Crystal, System, Functional, Remark, Result
amorphous In-Ga-Zn-O (In:Ga:Zn = 1:3:2), "O atom (bonded to 2 In and 1 Ga; 2.66 Å from the defect) at an O vacancy holding two H (charge +2; as one H on metal and a hydroxyl; the missing O was bonded to 2 Ga and 1 Zn; nearest metals Ga at 1.7 Å, Zn at 1.9 Å, Ga at 2.5 Å, Ga at 3.1 Å and In at 3.5 Å)", HSE06 on r2SCAN geometries, such values missed their lab check; a learned potential made the glass, ¹⁷O NMR quadrupolar coupling parameter C_Q 4.82 MHz
amorphous LaAlO3, "reaction La-O + NH3 → La-NH2 + H-O of one molecule with one La-O bond, at one 2.79 Å bond picked for a low transition state, with the attacked La bonded to 6 O, and the leaving O to 4 La at angles of 87°, 127° and 130° to the bond, with the molecule beside it, before it reacts", r2SCAN+rVV10, a learned potential made the glass; other bonds change too, Bader effective charge of the La being attacked 2.11 e; QTAIM charge of the leaving O atom -1.34 e; Bader charge of the nitrogen from the molecule -1.47 e; Bader charge of the transferred hydrogen 0.44 e
"AlN(0001) fully covered by NH2 and NH3 in a 3:1 ratio, one per top Al site", "reaction N-H* + SiMe2(NMe2)2 → N-SiMe2(NMe2)* + HNMe2 (SiMe2(NMe2)2 = bis(dimethylamino)dimethylsilane), 1.00 nm² slab cell, gas phase at 10 Pa", transition-state theory on ωB97M-V//r2SCAN+rVV10, r2SCAN+rVV10 missed its lab check on sticking probabilities; includes a surface proton's move; the polar slab has an unscreened field, "log10 of the net rate per site in s⁻¹ at 150 °C, for this reaction in the absence of competing ones -28.2; log10 of the net rate per site in s⁻¹ at 250 °C, for this reaction in the absence of competing ones -23.7; log10 of the net rate per site in s⁻¹ at 350 °C, for this reaction in the absence of competing ones -20.7; log10 of the net rate per site in s⁻¹ at 450 °C, for this reaction in the absence of competing ones -18.5"
gas-phase reaction AlMeCl2 + H2O → AlMeCl(OH) + HCl, -, ωB97M-V, -, "absolute value of the TS imaginary frequency 269 cm⁻¹; d(O-H) of the breaking bond in the transition state 1.578 angstrom; d(Al-Cl) of the breaking bond in the transition state 2.543 angstrom; r‡(Cl···H), forming 1.370 angstrom; r‡(Al···O), forming 1.764 angstrom"
"YCl2(H2O)–OY(OH)2(H2O) + H2O (aqueous Y–O cleavage, Y2O3 cluster model)", "hydrolyzed in pure water, 3 more waters included explicitly", ωB97M-V/C-PCM//B3LYP-D4, "this method missed its lab check; includes the metal's uptake of water; the metal may hold too few waters; forms with a further bridge, which can be much lower, were left out", "reactant-complex free energy at 25 °C, referenced to the free reactants -137.8 kJ/mol; G(TS) − ΣG(isolated reactants) for Y–O bond cleavage at 25 °C -101.1 kJ/mol; relative Gibbs energy of the post-reaction complex (25 °C, separated reactants as zero) -113.7 kJ/mol"
clean molybdenum (110) surface, "reaction [C4H9S]* + Ru(EtCp)2 → EtCp* + [C4H9S]Ru(EtCp) (Ru(EtCp)2 = bis(ethylcyclopentadienyl)ruthenium) at a full inhibitor layer of butanethiol (bound by BuSH → C4H9S* + ½ H2; 5.9 per nm²), 1.54 nm² slab cell, gas phase at 10 Pa", transition-state theory on rev-vdW-DF2//r2SCAN+rVV10, "not checked against measurements; a structure isn't fully relaxed; an inhibitor lifts off the surface, over an unknown barrier; from a constrained structure, not a true saddle; the final products' energy is unknown; with estimated vibrations", "log10 of the net rate per site in s⁻¹ at 150 °C, for this reaction in the absence of competing ones -103.6; log10 of the net rate per site in s⁻¹ at 250 °C, for this reaction in the absence of competing ones -84.1; log10 of the net rate per site in s⁻¹ at 350 °C, for this reaction in the absence of competing ones -70.8"
B3-type AlN with La at 16.7% cation-site occupancy, "zero external stress, random alloy modelled by one Al40La8N48 SQS", LDA, not checked against measurements, relative energy (wurtzite phase = 0) 55.1 meV per formula unit
bare Ru(0001), "C atom (in C10H10ClHf; bonded to H, 2 C and Hf, and to Ru of the surface; one of 2 alike) of reacted HfCp2Cl2 (split into C10H10ClHf (on Ru) and Cl (on Ru)), coverage 0.99 per nm²", PBEsol ΔSCF on r2SCAN+rVV10 geometries, not checked against measurements; other products may be lower, "core-level C 1s binding-energy shift (relative to C bonded to H, 2 C and Hf in gaseous HfCp2Cl2, after adding the adsorbate-free surface's work function) -0.76 eV"